## periclase (MgO), substitutional boron on the oxygen site (BO), chemical potentials referenced to the elemental phases
HSE06 hybrid DFT results
remark: not checked against measurements
formation energy (charge -2, Fermi level at VBM): 21.78 eV

## zinc-blende AlP in F4̄3m, substitutional carbon on the aluminum site (CAl), 1×10²⁰ cm⁻³ of defects in the +1 charge state, neglecting phonon-carrier scattering
HSE06 (partly with r2SCAN force constants) + T-matrix and Boltzmann transport results
remark: the same calculation in r2SCAN missed its lab check on dopants that give free carriers
lattice thermal conductivity κL at 300 K in the mass-only approximation for defect scattering: 92.1 W/m-K

## elementary step SiClCH₃(ad) → CH₃(ad) + SiCl(ad) on TiSi(210) terminated by Si atoms (axis order b < c < a)
RPBE//rev-vdW-DF2 results
activation barrier relative to the adsorbed reactant: 1.47 eV

## adlayer of CN on the Si termination of MnP-type RhSi(011) in the b < a < c setting, slab cell with a surface area of 1.58 nm²
optB88-vdW//rev-vdW-DF2 results
remark: not checked against measurements
mean energy of formation per adspecies at a surface density of 0.6 nm⁻², relative to CH₄(g), NH₃(g) and H₂(g): 2.31 eV
mean energy of formation per adspecies at a surface density of 2.5 nm⁻², relative to CH₄(g), NH₃(g) and H₂(g): 2.40 eV
mean energy of formation per adspecies at a surface density of 5.1 nm⁻², relative to CH₄(g), NH₃(g) and H₂(g): 2.52 eV
mean energy of formation per adspecies at a surface density of 10.1 nm⁻², relative to CH₄(g), NH₃(g) and H₂(g): 2.65 eV